DFT results

(H3O)2(N2O4)(NO3)2 (space group P-1) was studied in derived from HSE06, and from the study of self-trapping (r²SCAN+rVV10, with the carrier's self-interaction removed), with any spin-orbit correction, where its calculated band gap, with any spin-orbit shift, less the depth of the self-trapped hole's level equals 1.59 eV. Al3NbO4(PO4)2 (space group C2) was studied in DD-r²SCANH with spin-orbit coupling, where its excess of the least direct gap over the band gap by DD-r2SCANH equals 0.02 eV. The (110) surface of Li6ZnO4 (space group Cmcm) (against: InP) was studied in HSE06, as a correction to r²SCAN (remark: from the mean of two faces 0.7 eV apart), where its ionisation energy by HSE06 equals 5.13 eV and its electron affinity by HSE06 equals 0.09 eV. Within DFT (r2SCAN), the (021) face of Rb6Cu3MnTa2Se4S8 (space group Fddd, #70) is found to have a surface energy of 0.20 J/m2. CdTe (space group P6422, #181) was studied in a fit to the RPA's screening (on r²SCAN's bands), where its inverse range of the screening equals 1.17 Å⁻¹. IrP3O9 (space group Cc, #9) was studied in DFT (r2SCAN), where its volume equals 12.1 Å³/atom. Ti3Au2C2 (space group R-3m) was studied in DFT (r2SCAN), where its volume equals 13.4 Å³/atom. Within DFT (r2SCAN), the (10-10) face of TiTcSi (space group P-62m, #189) is found to have a work function of 4.27 eV. TiMn6Ge6 (space group P6/mmm, #191) was studied in DFT (r2SCAN), where its density equals 7.47 g/cm³, its energy above competing phases equals 31 meV/atom, its cohesive energy equals 3.86 eV/atom and its states at Fermi level equals 0.30 per eV per atom. Cu4NiAl3S8 (space group P-4, #81) was studied in hybrid DFT (HSE06), where its calculated band gap equals 0.89 eV. Cs4MgCl6 (space group R-3c, #167) was studied in r²SCAN+rVV10, where its net magnetic moment equals 0.00 μB/atom. Within RPBE, the (100) surface of Ba4SrNiBi2 (space group Pbam) (remark: on (100), next to Ba and Ni) is found to have a barrier to splitting gaseous N2 in RPBE of 0.86 eV, a barrier to splitting adsorbed N2 in RPBE of 1.60 eV, a transition-state energy for splitting N2 in RPBE of 0.86 eV and an energy of N2's fragments side by side in RPBE of -1.62 eV. GdSnI8O23Cl (space group P1) was studied in r²SCAN+rVV10, where its volume equals 16.3 Å³/atom. Within DFT (r2SCAN), Bi4Al5Ir3O18 (space group P2, #3) is found to have a volume of 12.9 Å³/atom. Within DFT (r2SCAN), the (110) face of Ba3BiN (space group Pm-3m, #221) is found to have an ionization energy of 1.58 eV. Ba7Cu4PdIr4O24 (space group Cmm2, #35) was studied in r²SCAN+U, where its density equals 7.57 g/cm³ and its energy above competing phases equals 81 meV/atom. Within r²SCAN+U, Li2Mg9HfW4O24 (space group R3, #146) is found to have a formation energy of -2.77 eV/atom. Ba6WO6F6 (space group R-3, #148) was studied in r²SCAN+rVV10, where its formation energy equals -3.49 eV/atom. La3TiO6 (space group Cmc21, #36) was studied in r²SCAN+U+rVV10 (remark: the magnetic order is undecided), where its net magnetic moment equals 0.10 μB/atom. FeNiB2 (space group Pmmn, #59) was studied in DFT (r2SCAN), where its shear modulus equals 157 GPa and its Young's modulus equals 396 GPa. Within DFT (r2SCAN), CaGa2N2 (space group R-3m, #166) is found to have a density of 5.22 g/cm³, an energy above competing phases of 15 meV/atom and a cohesive energy of 4.23 eV/atom. The (110) face of Sc7Pd39BeSn8Si (space group Imm2, #44) was studied in DFT-PBEsol, where its surface energy equals 1.48 J/m2. LuSc2WRu4 (space group Fd-3m, #227) was studied in DFT (r2SCAN), where its bulk modulus equals 185 GPa. HfAl4C4 (space group P-3m1, #164) was studied in DFT (r2SCAN), where its volume equals 11.7 Å³/atom. The (010) face of Sc2Co3Al9 (space group C2/c, #15) (spin-paired calculation) was studied in DFT (r2SCAN), where its surface energy equals 1.69 J/m2. Na12V4O15(O2) (space group Pm, #6) was studied in DFT (r2SCAN), where its formation energy equals -2.25 eV/atom. Tc2MnPd3 (space group P-62m, #189) was studied in DFT (r2SCAN), where its volume equals 14.4 Å³/atom. La3CSb (space group P4/mbm, #127) was studied in DFT (r2SCAN), where its net magnetic moment equals 0.00 μB/atom. Mo3B2 (space group P4/mbm, #127) (slab: large) was studied in DFT (r2SCAN), where its adsorption energy of O by r2SCAN equals -1.62 eV. The (101) surface of LaCu16Hg7AlSi7Te32 (space group P-42m) was studied in DFT (r2SCAN), where its surface energy equals 0.30 J/m2. Sc4C2SbF2 (space group P63/mmc, #194) was studied in DFT (r2SCAN), where its density equals 4.58 g/cm³, its energy above competing phases equals 14 meV/atom, its cohesive energy equals 5.84 eV/atom and its states at Fermi level equals 0.18 per eV per atom. Sb22Te3 (space group R3) was studied in r²SCAN+D4, where its bulk modulus equals 34 GPa.